We ran PBE+U on BaPbSn2O6 (barium lead tin oxide) in P4/mmm (remark: doubtful) and found that its directional harmonic mean hole mass ⟨1/mh*⟩⁻¹ is 1.504 mₑ. When Pb2ZrTiO6 in R3m (+0.5% biaxial strain in the (0001) plane) is calculated with mBJ, the directional harmonic mean hole mass ⟨1/mh*⟩⁻¹ is 0.758 mₑ. When SnO (tin oxide) in Pmn2_1 (-2% biaxial strain parallel to (010)) is calculated with DFT (LDA), the directional harmonic mean hole mass ⟨1/mh*⟩⁻¹ is 0.801 mₑ, the energy difference ΔE with respect to the unstrained lattice is 4.128 meV per atom and the avg. in-plane stress (+ = tension) is -1.942 GPa. When Sc5BN6 in P3m1 is calculated with DFT-PBEsol (remark: doubtful), the directional harmonic mean hole mass ⟨1/mh*⟩⁻¹ is 2.779 mₑ. When SnGe7S2Se6 in Pm (+1.6% biaxial strain parallel to (001)) is calculated with GLLB-SC, the directional harmonic mean hole mass ⟨1/mh*⟩⁻¹ is 0.647 mₑ. We ran GFN1-xTB (tight binding) on Mo4S5Se3 in P3m1 (remark: doubtful: it relaxed to a cell whose proportions differ from the given one's by over 8%) and found that its directional harmonic mean hole mass ⟨1/mh*⟩⁻¹ is 1.598 mₑ. We ran DFT-PBEsol on CaCd2P2 (calcium cadmium phosphide) in P-3m1 (pressure: 3 GPa) and found that its directional harmonic mean hole mass ⟨1/mh*⟩⁻¹ is 0.184 mₑ. We ran DFT (LDA) on Ba4PbSn5O15 in P4/mmm (+6.75% shear strain between [100] and [001]) (remark: doubtful) and found that its directional harmonic mean hole mass ⟨1/mh*⟩⁻¹ is 0.988 mₑ. We ran DFT-PBE on hexagonal La2O3 (remark: doubtful) and found that its directional harmonic mean hole mass ⟨1/mh*⟩⁻¹ is 2.059 mₑ. When BaSrHfZrO6 in Pmmm (uniaxial strain ∥ [001]: +1%) is calculated with DFT-PBEsol (remark: doubtful), the directional harmonic mean hole mass ⟨1/mh*⟩⁻¹ is 1.239 mₑ. We ran PW91 on CsRbCd2F6 in Fm-3m (+2% uniaxial strain along [111]) (remark: doubtful) and found that its directional harmonic mean hole mass ⟨1/mh*⟩⁻¹ is 1.026 mₑ. We ran DFT-PBEsol on trigonal Cs3Sb2Cl9 in P321 (pressure: 2 GPa) and found that its directional harmonic mean hole mass ⟨1/mh*⟩⁻¹ is 1.081 mₑ. We ran LAK on Y4Sb2Se3 in P-43m (remark: doubtful: the gap is so narrow that the bands may be inverted) and found that its directional harmonic mean hole mass ⟨1/mh*⟩⁻¹ is 0.154 mₑ. When GeSiO4 in I-4 (+2.4% biaxial strain parallel to (110)) is calculated with DFT-r2SCAN (remark: doubtful), the directional harmonic mean hole mass ⟨1/mh*⟩⁻¹ is 4.947 mₑ. When Ga3AlB2N6 in Cm (pressure: 2.5 GPa) is calculated with rev-vdW-DF2 (remark: doubtful), the directional harmonic mean hole mass ⟨1/mh*⟩⁻¹ is 0.714 mₑ. When wurtzite-derived Zn3WN4 ((100)-plane biaxial strain: -3.6%, cell clamped out of plane) is calculated with DFT-PBEsol, the directional harmonic mean hole mass ⟨1/mh*⟩⁻¹ is 1.368 mₑ, the energy difference ΔE with respect to the unstrained lattice is 39.15 meV per atom and the avg. in-plane stress (+ = tension) is -15.23 GPa. When RbKCa2F6 (rubidium potassium calcium fluoride) in Fm-3m (uniaxial strain ∥ [001]: +3%) is calculated with r2SCAN+D4 (remark: doubtful), the directional harmonic mean hole mass ⟨1/mh*⟩⁻¹ is 3.776 mₑ. We ran DFT-PBEsol on GeSi5N8 in Pm (-2% biaxial strain parallel to (010)) and found that its directional harmonic mean hole mass ⟨1/mh*⟩⁻¹ is 1.006 mₑ, its energy difference ΔE with respect to the unstrained lattice is 14.61 meV per atom and its avg. in-plane stress (+ = tension) is -10.81 GPa. We ran DFT-PBEsol on Ge3Sn3N8 in R-3m (+1% biaxial strain parallel to (11-20)) and found that its directional harmonic mean hole mass ⟨1/mh*⟩⁻¹ is 0.696 mₑ, its energy difference ΔE with respect to the unstrained lattice is 2.936 meV per atom and its avg. in-plane stress (+ = tension) is 4.281 GPa. We ran DFT-PBE on a 2D sheet of InS (indium sulfide) (uniaxial strain εyy = -1.5%, y in-plane and ⊥ shortest lattice vector) (remark: doubtful) and found that its directional harmonic mean hole mass ⟨1/mh*⟩⁻¹ is 4.276 mₑ. When Al3As2Sb in P3m1 (+0.5% biaxial strain parallel to (10-10)) is calculated with r2SCAN+rVV10, the directional harmonic mean hole mass ⟨1/mh*⟩⁻¹ is 0.257 mₑ, the energy difference ΔE with respect to the unstrained lattice is 0.520 meV per atom and the avg. in-plane stress (+ = tension) is 0.697 GPa. When LiBiO3 (lithium bismuth oxide) in C2/c is calculated with DFT-PBE (remark: doubtful), the directional harmonic mean hole mass ⟨1/mh*⟩⁻¹ is 2.953 mₑ. We ran GLLB-SC on SnGe5N8 in F-43m (-1.6% uniaxial strain along [001]) (remark: doubtful) and found that its directional harmonic mean hole mass ⟨1/mh*⟩⁻¹ is 1.015 mₑ. When WMoS3Te in P3m1 is calculated with DFT (LDA), the directional harmonic mean hole mass ⟨1/mh*⟩⁻¹ is 0.828 mₑ.